DFT results

compound  space group  system  theory  density of states within about 0.2 eV of the Fermi level [states/eV per atom]  energy relative to the unstrained cell [meV/atom]  uniaxial stress, positive in tension [GPa]
Co3ScB2  P6/mmm  +2% uniaxial deformation along [11-20]  PBEsol  0.510  4.131  6.184